First-principles data

Q: What does DFT-r2SCAN give for the Zr–H complex (Zr_Sc–H_i) in bixbyite Sc2O3 (charge state 0, C1 symmetry)?
A: The H-Zr bond distance at the defect in the 80-site cell with one k-point is 2.015 Å and the net integrated spin magnetization is 0 μB.

Q: What does DFT-PBEsol give for Sr/Ta co-substituted Pca2₁ ZrO2 (Sr on 6.25% of cation sites, Ta on 12.5% of cation sites) (stress-free, single Zr26Ta4Sr2O64 special quasirandom structure, collective polarization reversal through the Pbcm intermediate with oxygen crossing the cation planes) (remark: the same calculation in r2SCAN+rVV10 missed its lab check; real films switch at far lower fields)?
A: The intrinsic coercive field for forward switching, from the steepest slope of the energy path is 13.5 MV/cm and the intrinsic Ec from the steepest slope of the path (backward) is 14.5 MV/cm.

Task: estimate the DFT-r2SCAN result for N on O's site next to N on O's site in rutile SnO2 (P42/mnm) (charge -1, Cs but nearly C2h symmetry, atom: the defect's N with the shorter distance to its nearest Sn, with 3 Sn as neighbours).
Answer: maximum eigenvalue of the atom's 3×3 on-site Hessian block (all other atoms frozen) 32.4 eV/Å², on-site IFC (intermediate axis, other atoms fixed) 21.2 eV/Å² and self-force constant along the softest principal axis with the rest of the lattice frozen 4.11 eV/Å²

Task: estimate the rev-vdW-DF2 result for the splitting of surface-bound SiH4 into adsorbed SiH3 and one hydrogen adatom on the silicon-terminated (10-12) face of TaSi2 precovered with 9.2 chlorine atoms per square nanometer (1.53 nm² of surface per periodic cell) (remark: this method missed its lab check on clean surfaces' barriers; the layer has a lower arrangement that the search missed; the surface itself rearranges; the layer rearranges into a higher form than its reference, and a lower one may exist; may include a further rebuilding of the surface; the layer is metastable; it binds differently on the clean surface).
Answer: transition-state destabilisation relative to the clean surface, both energies referenced to the gas (positive = less stable) 1.52 eV

Q: What does r2SCAN+rVV10 give for the band of the O-H stretch of hydrogen-bonded OH bonded to Ga and In (one mode per cell) at the reacting site after the step O-H* + O-MoO2Cl* → (O)2MoO2* + HCl (earlier: MoO2Cl2 binds at O-H and loses Cl as HCl) on amorphous InGaZnO4 surface model (OH coverage = 6.9 nm⁻²) (cell covering 1.2 square nanometres) (remark: such values missed their lab check in r2SCAN+rVV10; one small patch, and a learned potential made the glass; the product may have lower forms; rough for a hydrogen-bonded group)?
A: The fundamental frequency in the Morse oscillator model is 3246 1/cm.

Task: estimate the DFT-r2SCAN result for Mg on Si's site next to interstitial C in 4H-SiC (P63mc) (4H polytype, charge +1, Cs symmetry, local vibrational mode: the 6th highest of 8, mostly of atoms other than the defect's C and Mg, in a phonon gap).
Answer: fraction of the mode's kinetic energy on one C atom 1.52 Å from the defect C atom 0.66 and fractional contribution to the mode kinetic energy from a Si atom in the neighbourhood of the defect 0.16

Task: estimate the ωB97X-D3(BJ) result for the product complex of the gas-phase ligand exchange Rh(Me-amd)(CO)2 + Si2H6 → RhH(CO)2 + CH3NC(CH3)N(CH3)SiH2SiH3 (singlet; Me-amd: N,N'-dimethylacetamidinate).
Answer: molar entropy at 298 K and 1 bar referenced to the isolated reactants -164.3 J/(mol K), internuclear distance R(Rh–Si) of the additional bond between the two reactant fragments 2.44 Å, Rh–Si Mayer BO (additional inter-reactant bond) 0.50, internuclear distance R(Rh–H) of the additional bond between the two reactant fragments 1.73 Å, Rh–H Mayer BO (additional inter-reactant bond) 0.39 and sum of Hirshfeld atomic charges Σq over the fragment from reactant 1 0.09 e

Task: estimate the rev-vdW-DF2//r2SCAN+rVV10 result for the etch step (*N)SiF3 + HF(g) + NH3(g) → *NH + NH3(g) + SiF4(g) (HF breaking the last Si-N back bond, with NH3 as the proton's relay; once the site has reacted with 2 HF) on amorphous Si3N4 with 4.3 NH2 and 4.3 NH per nm² (at the Si that starts bonded to F at 1.57, F at 1.58, F at 1.59 and N at 1.68 Å, whose 1.68 Å bond breaks, 1.16 nm² cell) (remark: not checked against measurements; its edge-sharing tetrahedra may be unusually reactive; one patch of a glass that a learned potential made; one site of one small amorphous model; the reference surface relaxed to a lower form; the surface is metastable, as it has a lower form).
Answer: overall reaction energy (isolated reactants to isolated products) -0.80 eV, reaction energy from separated reactants to adsorbed products -2.02 eV and E(both gaseous products desorbed) − E(both adsorbed) 1.22 eV